Computed values

Li2TaNbO6 [R-3], +1.2% biaxial strain in the (0001) plane by PBE -> strain normal to the (0001) plane -0.836 %